Calculated properties

* A15 PdV3, substitutional Hf impurity at the Pd site, 1 out of 8: BEEF-vdW density of electronic states g(E) within roughly 0.4 eV on either side of the Fermi level 1.309 states/eV per atom
* Zr5S8 (space group C2/m): WC density of electronic states g(E) within roughly 0.4 eV on either side of the Fermi level 0.437 states/eV per atom
* MnLiAs (space group P4/nmm), neutral vacancy on the As sublattice, calculated in a cell of 24 atoms: LAK density of electronic states g(E) within roughly 0.4 eV on either side of the Fermi level 0.106 states/eV per atom, maximum spin magnetic moment on a single atom 4.059 μB
* AlGa2 (space group P4/mmm): r2SCAN density of electronic states g(E) within roughly 0.4 eV on either side of the Fermi level 0.357 states/eV per atom
* PdPtTi2 (space group Cmmm): r2SCAN+SOC density of electronic states g(E) within roughly 0.4 eV on either side of the Fermi level 1.056 states/eV per atom
* β-MoB2 (space group R-3m), substitutional vanadium impurity at the Mo site, 1 out of 8: BEEF-vdW density of electronic states g(E) within roughly 0.4 eV on either side of the Fermi level 0.319 states/eV per atom
* In6Al2N5P3 (space group Cm): TASK density of electronic states g(E) within roughly 0.4 eV on either side of the Fermi level 0.019 states/eV per atom
* Pt2Si (space group P31m), substitutional Pb impurity at the Si site (9-fold site), 1 out of 9: r2SCAN+SOC density of electronic states g(E) within roughly 0.4 eV on either side of the Fermi level 0.192 states/eV per atom
* Al2AuSc3 (space group P4/mmm): r2SCAN+SOC density of electronic states g(E) within roughly 0.4 eV on either side of the Fermi level 0.659 states/eV per atom
* Ag3Au2La3 (space group P31m), substitutional Li impurity at the Au site, 1 out of 6: r2SCAN+SOC density of electronic states g(E) within roughly 0.4 eV on either side of the Fermi level 0.756 states/eV per atom
* TiW2HfSi4 (space group Pm), substitutional Sb impurity at the Si site (site 1 of 4), 1 out of 16: AM05 density of electronic states g(E) within roughly 0.4 eV on either side of the Fermi level 0.425 states/eV per atom
* Ti4InSnC2 (space group P-6m2), neutral Ti vacancy (site 1 of 2), 32-atom cell: HISS density of electronic states g(E) within roughly 0.4 eV on either side of the Fermi level 0.273 states/eV per atom
* W3VS7Te (space group P3m1): HSE06+D3(BJ) density of electronic states g(E) within roughly 0.4 eV on either side of the Fermi level 0.042 states/eV per atom, DOS spin polarization near EF -34.42 %, maximum spin magnetic moment on a single atom 1.022 μB
* Rh10Nb2ScZr11 (space group Cm): SG4 density of electronic states g(E) within roughly 0.4 eV on either side of the Fermi level 0.761 states/eV per atom
* Sc6InAl5 (space group Immm), neutral Sc vacancy (next to 6 Al, 2 In and 6 Sc), 24-atom cell: LDA density of electronic states g(E) within roughly 0.4 eV on either side of the Fermi level 0.657 states/eV per atom
* HfY2N3 (space group P-3m1), neutral vacancy on the N sublattice (next to 3 Hf and 3 Y), calculated in a cell of 24 atoms: r2SCAN+rVV10+SOC density of electronic states g(E) within roughly 0.4 eV on either side of the Fermi level 0.220 states/eV per atom